DFT results

Within r2SCAN, Pd5TlAs (P4/mmm) is found to have a Drude plasma energy of 3.2 eV, an RMS Fermi speed of 0.66 ×10⁶ m/s, an ω_log of 12 meV, an Allen–Dynes root-mean-square phonon frequency ω2 of 15 meV, a λ⟨ω²⟩ of 27 meV² and a phonon energy at 50% of the integrated e-ph coupling strength λ of 13 meV. B2 RhSc was studied in r2SCAN, where its Drude plasma energy equals 4.5 eV, its RMS Fermi speed equals 0.70 ×10⁶ m/s, its ω_log equals 18 meV, its Allen–Dynes root-mean-square phonon frequency ω2 equals 23 meV, its λ⟨ω²⟩ equals 34 meV² and its phonon energy at 50% of the integrated e-ph coupling strength λ equals 20 meV. Within r2SCAN, La2Mg4RhAg (Amm2) is found to have an ωp (E ∥ a) of 2.8 eV, an ωp (E ∥ b) of 3.9 eV and a c-axis plasma frequency of 2.0 eV. tetragonal Ni2LiP2 (No. 139) was studied in r2SCAN, where its Drude plasma energy equals 4.5 eV, its RMS Fermi speed equals 0.46 ×10⁶ m/s, its density of states at the Fermi level for both spins equals 0.48 per eV per atom, its total e–ph coupling constant equals 0.38, its electron–phonon transport coupling constant λtr equals 0.41 and its phonon energy ħω where cumulative λtr(ω) reaches λtr/2 equals 20 meV. hexagonal Pd3Zr3Mg2 (No. 193) was studied in r2SCAN, where its Drude plasma energy equals 2.9 eV, its RMS Fermi speed equals 0.23 ×10⁶ m/s, its density of states at the Fermi level for both spins equals 1.16 per eV per atom, its total e–ph coupling constant equals 0.99, its electron–phonon transport coupling constant λtr equals 0.92 and its phonon energy ħω where cumulative λtr(ω) reaches λtr/2 equals 14 meV. hexagonal Ga2InAu2 (No. 194) was studied in PBEsol+SOC, where its Drude plasma energy equals 6.1 eV, its RMS Fermi speed equals 0.89 ×10⁶ m/s, its density of states at the Fermi level for both spins equals 0.36 per eV per atom, its total e–ph coupling constant equals 0.46, its electron–phonon transport coupling constant λtr equals 0.44 and its phonon energy ħω where cumulative λtr(ω) reaches λtr/2 equals 8.2 meV. cubic Cr2AgTe4 (No. 227) was studied in PBEsol, where its ħω_p (majority spin) equals 1.7 eV, its Fermi-level DOS of majority-spin electrons equals 0.30 per eV per atom, its e–ph coupling parameter λ_maj of majority-spin electrons equals 0.62, its electron–phonon transport coupling constant λtr for majority-spin carriers equals 0.62, its Drude plasma energy ħω_p in the minority-spin channel equals 1.7 eV and its minority-spin density of states at the Fermi level equals 0.11 per eV per atom. Within PBEsol, Mg2Ru5B4 (Pbam) is found to have a Drude plasma energy of 3.2 eV, an RMS Fermi speed of 0.33 ×10⁶ m/s, an ω_log of 23 meV, an Allen–Dynes root-mean-square phonon frequency ω2 of 33 meV, a λ⟨ω²⟩ of 310 meV² and a phonon energy at 50% of the integrated e-ph coupling strength λ of 22 meV. rock-salt BiSc was studied in PBEsol+SOC, where its Drude plasma energy equals 2.8 eV, its RMS Fermi speed equals 0.59 ×10⁶ m/s, its density of states at the Fermi level for both spins equals 0.23 per eV per atom, its total e–ph coupling constant equals 0.14, its electron–phonon transport coupling constant λtr equals 0.15 and its phonon energy ħω where cumulative λtr(ω) reaches λtr/2 equals 22 meV. Within r2SCAN, tetragonal PtMnTi2 (No. 123) is found to have an ωp (E ∥ a) of 5.2 eV and a c-axis plasma frequency of 3.6 eV. SrAuIn2Ge (I4mm) was studied in r2SCAN, where its ωp (E ∥ a) equals 5.0 eV and its c-axis plasma frequency equals 2.8 eV. Within r2SCAN, tetragonal ordered Mg0.75Zn0.25Zr3 (No. 123) is found to have an ωp (E ∥ a) of 2.3 eV and a c-axis plasma frequency of 2.4 eV. SnTi2C MAX phase was studied in PBEsol+SOC, where its ωp (E ∥ a) equals 5.0 eV and its c-axis plasma frequency equals 3.2 eV. cubic SnGaNi (No. 216) was studied in r2SCAN, where its Drude plasma energy equals 7.4 eV, its RMS Fermi speed equals 1.07 ×10⁶ m/s, its ω_log equals 15 meV, its Allen–Dynes root-mean-square phonon frequency ω2 equals 17 meV, its λ⟨ω²⟩ equals 100 meV² and its phonon energy at 50% of the integrated e-ph coupling strength λ equals 17 meV. Within r2SCAN, orthorhombic FeNbP (No. 62) is found to have an ωp (E ∥ a) of 1.6 eV, an ωp (E ∥ b) of 2.0 eV and a c-axis plasma frequency of 1.8 eV. InZr2C MAX phase was studied in r2SCAN, where its Drude plasma energy equals 3.8 eV, its RMS Fermi speed equals 0.63 ×10⁶ m/s, its density of states at the Fermi level for both spins equals 0.26 per eV per atom, its total e–ph coupling constant equals 0.18, its electron–phonon transport coupling constant λtr equals 0.21 and its phonon energy ħω where cumulative λtr(ω) reaches λtr/2 equals 22 meV.